Calculated properties

Within DFT-r2SCAN, an In atom (neighbours O at 2.11, 2.12, 2.13, 2.16, 2.33 and 2.39 Å; nearest metal Zn at 3.03 Å; 4.4 Å from the defect) at an O vacancy (charge +1; the missing O was bonded to 2 In, 1 Ga and 1 Zn; nearest metals Ga at 1.8 Å, In at 2.0 Å, Zn at 2.4 Å, In at 2.7 Å and In at 3.6 Å) in amorphous indium gallium zinc oxide with an atomic ratio of In:Ga:Zn = 5:1:6 (remark: not checked against measurements; a learned potential made the glass; this method's Ga and In couplings were 30 to 70% too small in two measured radicals; the isotropic part lacks core polarization; this form is never the stable one in HSE06) is found to have an A_iso(¹¹⁵In) of 110 MHz, a principal value of A(¹¹⁵In) with the smallest magnitude of 106 MHz, a second-strongest principal hyperfine coupling to the indium-115 nucleus of 106 MHz and a strongest principal hyperfine coupling to the indium-115 nucleus of 119 MHz.

An O atom (bonded to 3 In and 1 Ga; 3.36 Å from the defect) at an O vacancy holding two H (charge 0; as two H on metals; the missing O was bonded to 1 In, 1 Ga and 2 Zn; nearest metals Zn at 1.9 Å, Ga at 1.9 Å, Zn at 2.2 Å, In at 2.8 Å and Ga at 3.4 Å) in amorphous indium gallium zinc oxide with an atomic ratio of In:Ga:Zn = 3:1:2 was studied in HSE06 on r2SCAN geometries (remark: such values missed their lab check; a learned potential made the glass; the sign means little, as η is near 1), where its nuclear quadrupole coupling constant C_Q of ¹⁷O equals -2.92 MHz.

Within transition-state theory on r2SCAN+rVV10 (no better than guessing on published processes), the initial uptake of tetrakis(dimethylamido)hafnium after the inhibitor hexamethyldisilazane (100 Pa; a full layer wherever it stays) on bare W(110) against amorphous Si3N4 having 4.3 NH2 and 4.3 NH sites per nm² (precursor at 10 Pa) (remark: this method missed its lab check on sticking probabilities; first steps on ideal surfaces, not a film's selectivity; one patch of a glass that a learned potential made; the slab has a lower form; this approach missed its lab check on selectivity) is found to have a lg of the substrate-to-substrate uptake rate ratio, W(110) divided by Si3N4, T = 150 °C of -10.2, a lg of the substrate-to-substrate uptake rate ratio, W(110) divided by Si3N4, T = 250 °C of -8.7 and a lg of the substrate-to-substrate uptake rate ratio, W(110) divided by Si3N4, T = 350 °C of -7.4.

Within r2SCAN+rVV10 with spin–orbit coupling, Si substituting for W in free-standing monolayer 2H-WS2 (remark: such values missed their lab check) is found to have a double acceptor level (-1/-2) above Ev of 1.75 eV, a double acceptor level (-1/-2) below Ec of -0.04 eV and a vacuum-aligned ε(-1/-2) of -3.97 eV.

Within G₀W₀@r2SCAN + r2SCAN relaxation energies, Al_i in alpha-Si3N4 [P31c] (remark: a lower state may be missing; an unsure finite-size correction; the host's gap may be too narrow; not converged with the cell's size; not checked against measurements) is found to have a triple donor level (+3/+2) above Ev of 2.19 eV.

An In atom (bonded to 5 O; 3.85 Å from the defect) at interstitial H (charge -1; as H on metal; nearest metals In at 1.9 Å, In at 2.1 Å, In at 2.9 Å, In at 3.0 Å and Zn at 3.4 Å) in amorphous In-Ga-Zn oxide (In:Ga:Zn = 4:1:1) was studied in DFT-r2SCAN (remark: not checked against measurements; a learned potential made the glass; usually not the lowest form at this charge; without the cell's charged background, about 0.2 eV higher per unit of positive charge; with the core hole its sign may differ), where its In 1s binding energy shift without final-state effects, relative to the In average in the defect-free film equals -0.20 eV and its initial-state contribution to the In 1s binding energy shift, referenced to the same atom with no defect present equals -0.07 eV.

An H atom (neighbours Ga at 1.54 Å (which has 3 O), Zn at 2.00 Å (4 O); nearest O at 2.47 and 2.75 Å; H at 2.19 Å) at an O vacancy holding two H (charge 0; as two H on metals; the missing O was bonded to 2 In, 1 Ga and 1 Zn; nearest metals Zn at 2.0 Å, Ga at 2.4 Å, In at 2.5 Å, In at 2.5 Å and Ga at 3.3 Å) in low-density a-InGaZnO4 model with ρ = 4.75 g·cm⁻³ was studied in HSE06 on r2SCAN geometries (remark: such values missed their lab check, which had only other elements; a learned potential made the glass), where its ²H C_Q equals 0.097 MHz and its EFG tensor asymmetry equals 0.01.

Within r2SCAN ΔSCF on r2SCAN+rVV10 geometries, a C atom (bonded to H and 2 C; C-C 1.39 Å; the higher in binding energy of 2 such; one of 2 alike) of gaseous benzenethiol (PhSH) (isolated molecule) is found to have a C 1s ionization potential (IP, relative to vacuum, aligned to one experimental line) of 290.36 eV, a ΔBE(C 1s) vs. gas-phase CH4 (reference C bonded to 4 H) of -0.48 eV, an initial-state component of the C 1s binding energy shift with respect to C coordinated by 4 H atoms in gaseous CH4 of 0.93 eV and a screening contribution to the C 1s binding energy shift with respect to C bound to 4 H atoms in gaseous CH4 of -1.41 eV.

The reaction Hf-O-H* + InMe3 → Hf-O-InMe2* + CH4 (next cycle's ligand exchange; following O-H* + HfCl4 → O-HfCl3* + HCl and then O-HfCl3* + H2O → O-HfCl2(OH)* + HCl and then O-HfCl2(OH)* + H2O → O-HfCl(OH)2* + HCl and then O-HfCl(OH)2* + H2O → O-Hf(OH)3* + HCl; the grafted Hf is bonded to one O and one OH of the surface) on hydroxylated (101) surface of α-cristobalite SiO2, 4.9 OH nm⁻², all single silanols (1.63 nm² cell) was studied in transition-state theory on ωB97M-V//r2SCAN+rVV10 (remark: r2SCAN+rVV10 missed its lab check on barriers), where its log10 of the rate constant in s⁻¹ from the adsorbed state at 300 °C equals 5.5 and its log10 of the rate constant in s⁻¹ from the adsorbed state at 400 °C equals 6.5.

the reaction Ti(N(CH3)2)2(NH2)Cl* → Ti(N(CH3)2)2(HCl)(NH)* on N/Ti-terminated TiN(100) was studied in r2SCAN+rVV10//rev-vdW-DF2 (remark: this method puts whole depositions too far uphill), where its reaction energy for separately adsorbed reactants and products equals 2.73 eV.

Within ωB97M-V//r2SCAN+rVV10, the reaction BH3(g) + H* → BH2* + H2(g) (exchange with a surface group; the two bonds swap partners) at a surface Si atom on H-covered Si0.75Ge0.25(001)-2×1, strained to the lattice of Si (−1.0%) (2.36 nm² cell) (remark: not checked against measurements; one random arrangement of the alloy; other bonds change too) is found to have a reaction energy with both reactants and products at infinite separation of 0.09 eV.

Within rev-vdW-DF2, crystalline SbF3 (molecular crystal, space group Ama2, 2 formula units per primitive cell) (remark: this method missed its lab check on differences between like compounds; the crystal's bond lengths may be wrong, to judge by measurements) is found to have a vibrational zero-point energy of the vapour relative to the solid of -1.2 kJ/mol.

Within r2SCAN-D4//ωB97X-D3(BJ), the ionizing collision of an electron with a free SnH2(NH2)2 molecule producing SnH(NH2)2 + H⁺ + 2e (remark: not checked against measurements) is found to have a reaction threshold energy from thermochemistry at 0 K of 16.45 eV.

H2O adsorbed on Ir(111) with an O precoverage of 5.8 nm⁻² (1.03 nm² cell) was studied in rev-vdW-DF2, where its net Bader charge of the adsorbate equals 0.13 e, its ΔWF on adsorption equals -0.60 eV and its wavenumber of the stiffest harmonic adsorbate mode equals 3597 cm^-1.

Within transition-state theory on r2SCAN+rVV10, tetrakis(dimethylamido)hafnium adsorbed on a full inhibitor layer of butylphosphonic acid (bound by BuPO3H2 + OH* → PC4H10O3* + H2O; 5.4 per nm²) on amorphous Al2O3 film surface with an areal OH density of 7.2/nm² (1.11 nm² cell) (remark: not checked against measurements; one patch of a glass that a learned potential made; the reference layer relaxed to a lower form; the slab has a lower form; with estimated vibrations) is found to have a log10 k_des (k_des in s⁻¹) for desorption of the intact molecule at 150 °C of 12.5.

Interstitial C in 4H-SiC [P63mc] (net spin 1 μB at charge +1 and 2 μB at charge 0) was studied in HISS (remark: the spin is unsure; from an extrapolated curve; such barriers missed their lab check, and real ones can be far lower), where its classical electron trapping barrier from configuration-coordinate potential energy curves, defect charge +1 before capture equals 1.03 eV.

Within ωB97X-D3(BJ), gaseous BF2Cl⁺ (doublet, cation of: chlorodifluoroborane) is found to have a zero-point vibrational energy of 0.278 eV.

the reaction CH2C(O)CCHCHC* → CHC(O)CCHCHC* + H* on Rh(211) was studied in RPBE//rev-vdW-DF2 (remark: not checked against measurements), where its reaction energy for separately adsorbed reactants and products equals 0.18 eV.

Within PBE0-D3(BJ) on r2SCAN+rVV10 geometries, the reaction Si-O + H2 → Si-H + H-O of one molecule with one Si-O bond in amorphous-phase HfSiO4 (at one 1.59 Å bond picked for a low transition state, with the attacked Si bonded to 4 O, and the leaving O to 1 Si and 1 Hf at an angle of 103° to the bond) (remark: the same calculation in r2SCAN+rVV10 missed its lab check on reaction energies; a learned potential made the glass; other bonds change too; the search is unsure in glasses with a metal; the attacked bond doesn't fully break) is found to have a ΔE_rxn (vs. free molecule + empty glass, negative = favourable) of 0.41 eV.

The ligand transfer F* + SiCl4 → Cl* + SiFCl3, which hands Cl to a top Ga atom (originally bonded to 3 F and 2 O; already with 2 Cl in place of as many F) on fluorinated β-Ga2O3(010), with 11.6 F per nm² (1.37 nm² cell) was studied in rev-vdW-DF2//r2SCAN+rVV10 (remark: not checked against measurements; the surface is metastable, as it has a lower form), where its adsorption energy of the unreacted molecule (negative = exothermic) equals -0.48 eV.

free-standing h-BN monolayer with one hexagonal ring removed and its 6 rim atoms each terminated with one H, plus one Al adatom was studied in rev-vdW-DF2 on r2SCAN+rVV10 geometries (remark: not checked against measurements), where its energy barrier for passing through the monolayer from the landing site equals 1.04 eV.

the dissociation of adsorbed CH2NH2 into adsorbed CHNH2 and H on Ru(10-11) was studied in rev-vdW-DF2, where its C-H bond length in the transition state (breaking bond) equals 1.57 Å, its transition-state imaginary-mode wavenumber with immobile slab atoms, sign dropped equals 914 cm^-1, its total net Bader charge of the adsorbed species in the TS geometry equals -0.27 e and its ZPE difference between transition state and initial state equals -0.12 eV.

Within HISS, H_i in 2H-AlN (net spin 0 μB at charge +1 and 1 μB at charge 0, in a metastable form at charge +1) (remark: one charge is never the lowest (negative U); one vibration describes it poorly; from an extrapolated curve; such barriers missed their lab check, and real ones can be far lower) is found to have a classical electron trapping barrier from configuration-coordinate potential energy curves, defect charge +1 before capture of 0.08 eV and an electron capture barrier from Marcus theory (initial charge state +1) of 0.12 eV.

Within DFT-r2SCAN, Si-substituted wurtzite Al0.75Sc0.25N (cation-site fraction 6.25%) with compensating cation vacancies (cation-site fraction 2.08%) (stress-free, one quasi-random Al32Sc12Si3N48 cell) (remark: the same calculation in r2SCAN+rVV10 missed its lab check) is found to have a k_t² of 14.8 %.

Within r2SCAN+rVV10, antipolar orthorhombic (Pbca) HfO2 with Al on 6.25% of the cation sites and compensating vacancies on 1.56% of the O sites (clamped to the polar phase's (001) plane at 0% biaxial strain, in its own lowest orientation, one quasi-random Hf30Al2O63 cell) is found to have an ECN(Al) of 5.7, an average length of bonds to Al of 1.962 Å, an ECN(Hf) of 6.7, an average length of bonds to Hf of 2.126 Å, an ECN(O) of 3.4 and an average length of bonds to O of 2.113 Å.

the gas-phase dissociative electron attachment e⁻ + Si(tBu)F2 → SiF2 + tBu⁻ was studied in ωB97M-V//ωB97X-D3(BJ) (remark: not checked against measurements), where its reaction threshold energy from thermochemistry at 0 K equals 1.37 eV.

free-standing GeO2 in the rutile structure (P42/mnm, (001) slab, thickness = 6 cation layers) (bare) was studied in r2SCAN+rVV10 (remark: not checked against measurements), where its effective coordination number (ECoN) of cation layer 1, counted from the surface (average of the two surfaces) equals 4.0, its effective coordination number (ECoN) of cation layer 2, counted from the surface (average of the two surfaces) equals 5.8 and its effective coordination number (ECoN) of cation layer 3, counted from the surface (average of the two surfaces) equals 5.8.

Within scalar-relativistic ωB97M-V, an isolated pair of neutral Sr and Ba atoms (lowest electronic state found, spin-unrestricted) (remark: unlike r2SCAN's) is found to have a Nα − Nβ at R = 3.5 Å of 0.00.

TiF2_ad → TiF_ad + F_ad on TiSi2(021) (C49 phase, Si termination, axes b > c > a) was studied in rev-vdW-DF2 (remark: this method puts whole depositions too far uphill; the surface itself rearranges), where its reaction energy for separately adsorbed reactants and products equals -0.01 eV.

Within RPBE//rev-vdW-DF2, SiH3SiH2* dissociation into SiH3* and SiH2* on W(110) (remark: an adsorbate has partly split; the path may rise further; the barrier may be far too high, as the path may not begin at the reactant's lowest pose; only an estimate, as no saddle converged; further bonds break past the saddle) is found to have an activation barrier relative to the adsorbed reactant of 2.12 eV.

Within ωB97M-V//r2SCAN+rVV10, the reaction O-[C5H13O2Si]* + HfCl4 → O-HfCl3* + [C5H13O2Si]Cl* at a full inhibitor layer of trimethoxy(propyl)silane (bound by Si(nPr)(OMe)3 + H* → SiC5H13O2* + CH4O; 2.0 per nm²) on amorphous TiO2 with 4.1 OH per nm² (1.46 nm² cell) (remark: not checked against measurements; one patch of a glass that a learned potential made; the top may be a constrained point on the way into the layer) is found to have a ΔE‡ relative to the separated reactants of -0.60 eV.

Within r2SCAN+rVV10, the reaction Cl* + H* → HCl(g) (recombinative desorption) at neighbouring atoms of two dimers in one row (Si-Cl and Si-H) on Si(001)-(2×1):H with one As atom in the nearest like top-layer position not directly bonded to the reaction site, which is itself not part of the H coverage (no H on As, 2.36 nm² cell) is found to have a transition-state interatomic distance of the Cl–H bond made in the reaction of 1.35 Å, a d(Si–H) at the TS (bond cleaved) of 2.20 Å, a d(Si–Cl) at the TS (bond cleaved) of 3.33 Å and a lower-bound estimate of the transition structure's imaginary frequency of 137 cm^-1.